* Nb4N3 (I4/mmm), Bi-for-Nb substitution (Bi_{Nb}), the lowest of the inequivalent sites, rich limits set by the pure elements or spontaneous vacancies, ignoring other compounds: DFT-r2SCAN (remark: not checked against measurements) solution energy (Nb-rich, Bi from bulk Bi) 5.89 eV, solution energy (N-rich, Bi from bulk Bi) 4.26 eV
* hexagonal 2H-MoTe2 (P63/mmc) with Mo sites 4.17% occupied by W (5.4×10²⁰ dopants/cm³), bulk layered crystal, periodic array of neutral dopants, at the undoped r2SCAN+rVV10 lattice, no spin-orbit coupling: LAK on r²SCAN+rVV10 geometries (remark: not checked against measurements) dopant scattering potential for electrons (rms matrix element times cell volume, between states 0.59 Å⁻¹ apart and 0.02 eV from the band edge) 4 eV Å³
* m-hafnia, Ca-Ta pair (Ca_{Hf}–Ta_{Hf}), charge -2, spin 1/2, about C1 symmetry, nucleus: Ca with 7 O at 2.21 to 2.42 Å, part of the defect, 3.28 Å from the atom with the most spin: DFT-HSE06 (remark: the isotropic part lacks core polarization) isotropic ⁴³Ca hyperfine coupling a -0.37 MHz, axial ⁴³Ca hyperfine coupling b (A∥ = a + 2b) -0.14 MHz
* β-Si3N4(0001) with NH2 and NH coverages of 6.0 and 6.0 nm⁻², band of the scissor of NH2 bonded to Hf and Si (mixed with the scissor of NH2 bonded to Hf; 4 modes per cell) at the reacting site before the step N-HfCl2(NH2)* + NH3 → N-HfCl(NH2)2* + HCl (earlier: HfCl4 binds at N-H and loses Cl as HCl, then NH3 replaces the grafted group's Cl with NH2, releasing HCl), 1.5 nm² cell: r²SCAN+rVV10 (remark: not checked against measurements) infrared intensity (per cell, field normal to the surface) 35 km/mol